Calculated properties

LiPdGaF6 [P-31c]; r²SCAN; distance between the nearest gallium and fluorine atoms 1.89 Å; distance between the nearest lithium and fluorine atoms 1.99 Å; distance between the nearest palladium and fluorine atoms 2.19 Å